Calculated properties

At the DFT (r2SCAN) level, the substitutional-interstitial Mg-N pair (Mg on the Mo site) in Mo [Im-3m, No. 229] (cell with 108 lattice sites, defect–defect distance 1.91 Å, 4 bridging host atoms, N 5-fold coordinated to Mo) shows a V_rel(pair) − ΣV_rel(isolated defects) of -2.4 Å^3, a max. displacement of a matrix atom of 0.32 Å, a Bader charge on Mg of 1.52 e, a shortest Mg-Mo interatomic distance of 2.64 Å, an off-centre shift of magnesium relative to its lattice site of 0.36 Å and a Bader charge on N of -1.58 e.
At the TASK on r2SCAN geometries level, Si_N-doped cubic BN (F-43m) at 6.25% N-site occupancy (5.3×10^21 cm^-3) (periodically repeated neutral impurity with -43m point symmetry, at the pure host's r2SCAN lattice constants, SOC not included) (remark: not checked against measurements; another form is close in energy, and other methods may prefer it; its carriers are neither clearly free nor bound; the valence band edge is ill-defined) shows a computed mean energy of the second-lowest minority-spin in-gap impurity band relative to the VBM of 2.01 eV, a computed second-lowest minority-spin in-gap impurity band bottom relative to the VBM of 1.54 eV, a computed maximum energy of the second-lowest minority-spin in-gap impurity band above the VBM of 2.47 eV, a filling of the second-lowest minority-spin dopant-induced band in the gap of 52 %, a percentage of the second-lowest minority-spin in-gap impurity band on Si of 27 % and a weight of the second-lowest minority-spin in-gap impurity band on the atoms neighboring Si of 31 %.
At the DFT (r2SCAN) level, Si/Ce co-substituted Pca2₁ HfO2 (Si on 3.12% of cation sites, Ce on 3.12% of cation sites) (zero stress, one Hf30SiCeO64 special quasirandom structure (SQS)) (remark: not checked against measurements) shows an a-axis lattice parameter of 5.271 Å, a b lattice parameter of 5.027 Å and a cell length c of 5.062 Å.
According to r2SCAN+rVV10, a shorted metal-insulator-metal capacitor with CoAl(110) electrodes and a wurtzite Ga0.67Sc0.33N(0001) dielectric (film 8 cation planes thick, ordered alloy with zigzag chains of the rarer cation, CsCl-type CoAl electrodes strained to fit it, ideal sharp interfaces, uniformly polarized single domain, first plane at the interface the polarization points away from) (remark: not checked against measurements; the electrode is strained by up to 6.6%) has a DOS(EF) of cation plane 1 of 0.039 per eV per cation, a DOS(EF) of cation plane 2 of 0.0038 per eV per cation, a DOS(EF) of cation plane 3 of 0.00053 per eV per cation, a DOS(EF) of cation plane 4 of 0.00010 per eV per cation, a DOS(EF) of cation plane 5 of 0.00019 per eV per cation and a DOS(EF) of cation plane 6 of 0.0014 per eV per cation.
According to binary-encounter-Bethe (BEB) theory on G0W0 levels//ωB97X-D3(BJ), gaseous MoF2 (name: molybdenum difluoride) (remark: not checked against measurements) has a maximum total electron-impact ionization cross section of 7.78 Å² and an electron energy at the peak of the ionisation cross section of 92 eV.
At the HSE06 on r2SCAN geometries level, an O atom (bonded to 1 Ga and 2 Zn; 2.65 Å from the defect) at interstitial H (charge -1; as H on metal; nearest metals Zn at 1.7 Å, Zn at 1.7 Å, Ga at 2.6 Å, Ga at 3.1 Å and In at 3.3 Å) in non-crystalline In–Ga–Zn oxide with [In]:[Ga]:[Zn] = 1:4:1 (remark: such values missed their lab check; a learned potential made the glass; usually not the lowest form at this charge) shows a NQCC C_Q for ¹⁷O of -4.81 MHz.
At the HSE06 on r2SCAN+rVV10 geometries level, zincblende ZnS with 41.7% Cd cation substitution (zero stress, one Zn28Cd20S48 special quasirandom structure (SQS)) (remark: not checked against measurements) shows a ΔEv relative to wurtzite (anion alignment) of -0.02 eV and a CBM relative to wurtzite CBM (aligned at the anions) of -0.07 eV.
According to HSE06-D3(BJ)//r2SCAN+rVV10, the reaction O-H* + Mn(EtCp)2 → O-Mn(EtCp)* + EtCpH (first ligand exchange) on hydroxylated (101) surface of α-cristobalite SiO2, 4.9 OH nm⁻², all single silanols (surface cell area 1.63 nm²) (remark: r2SCAN+rVV10 missed its lab check on barriers; a higher saddle may lie on the way; a spin crossing wasn't calculated; the path ends above the lowest product, and the step's own rise may be far lower) has a ΔE‡_overall, largest rise from any state to a subsequent one, desorption step included of 1.09 eV.
According to DFT-PBEsol, diffusion of the interstitial C in bulk MnP-type NiSi (remark: not checked against measurements) has a migration energy of 0.94 eV.
According to PBEsol at r2SCAN's lattice, the Si(Al)–Si(Al) pair in α-Al2O3 (charge -2, C3 symmetry, local vibrational mode: the 2nd highest of 2) (remark: its lab check passed, but had no case like this; may lie within the host's longitudinal optical band) has a harmonic wavenumber of 898 1/cm.
At the optB88-vdW on rev-vdW-DF2 geometries level, an ordered monolayer of the sulfonic acid C10H5F17O3S (R-SO3H → RSO3* + ½ H2, R = 1H,1H,2H,2H-perfluorodecyl) on (100) face of bare copper (coverage 2.25 molecules nm⁻², 1 per surface cell) (remark: not checked against measurements) shows a ΔE_rxn per molecule (vs uncoated surface + gas, negative if favourable) of -2.31 eV.
At the PW6B95-D3(BJ)//ωB97X-D3(BJ) level, the reactant-side complex (gas-phase addition, WOF4 + HCOOH → W(HCOO)(OH)F4) (multiplicity = 1) (remark: not checked against measurements) shows an enthalpy change from the free reactants at 298 K of -50.8 kJ/mol.
At the HSE06 + one-dimensional multiphonon theory level, the point defect B(i) in monoclinic HfO2 [P21/c, No. 14] (total spin moment of 1 μB in the +2 charge state and 0 μB in the +1 charge state, with a metastable structure in the +1 charge state) (remark: one charge is never the lowest (negative U); other routes probably dominate; such values missed their lab check badly, and real capture can be far faster) shows a σn (direct multiphonon, 300 K, q = +2) of 8e-15 cm², a σn (direct multiphonon, 150 K, q = +2) of 8e-15 cm², a Cn (300 K, direct multiphonon capture, defect charge q = +2 before capture) of 7.5e-08 cm³/s and a thermal activation energy of σn near 300 K, electron capture at q = +2 of 0.01 eV.
At the DFT (r2SCAN) level, a Ga atom (with a share of the trapped electrons; neighbours O at 1.84, 1.86 and 1.89 Å; nearest metal Ga at 2.83 Å; 1.71 Å from the defect) at an O vacancy (charge 0; the missing O was bonded to 2 Ga and 1 Zn; nearest metals Zn at 1.6 Å, Ga at 1.7 Å, Ga at 1.7 Å, Ga at 3.2 Å and Ga at 3.7 Å) in a-GaZnO (Ga:Zn = 5:1) (remark: not checked against measurements; a learned potential made the glass; with the core hole its sign may differ) shows a Ga 1s binding energy shift in the initial-state approximation, relative to the Ga mean in the pristine film of 0.43 eV and an initial-state ΔBE(Ga 1s) vs. the same atom without the defect of 0.37 eV.
At the LAK with a full core hole on r2SCAN geometries level, an O atom (neighbours Zn at 2.07 Å (which has 4 O), In at 2.12 Å (5 O), In at 2.14 Å (6 O), In at 2.15 Å (5 O)) in a-InZnO (In:Zn = 2:1) (quenched, defect-free, sample ID 4, 1 eV broadening applied, energy calibrant: measured ZnO peak) (remark: not checked against measurements; a learned potential made the glass) shows a σ_peak (O K-edge absorption, 1st of 2 peaks) of 0.82 Mb and an O K-edge XANES peak height (absolute cross section, 2nd of 2 peaks) of 0.84 Mb.
According to LAK on r2SCAN geometries, an O atom (bonded to 1 Ga and 3 Zn; to 1 Ga and 2 Zn without the defect; 2.74 Å from the defect) at an O vacancy holding two H (charge 0; as two H on metals; the missing O was bonded to 1 Ga and 3 Zn; nearest metals Ga at 1.6 Å, Zn at 2.1 Å, Zn at 2.2 Å, Zn at 3.0 Å and Zn at 3.5 Å) in a-GaZnO (Ga:Zn = 1:5) (remark: such values missed their lab check; a learned potential made the glass; includes a lasting rearrangement of the glass) has a NQCC C_Q for ¹⁷O of -1.09 MHz.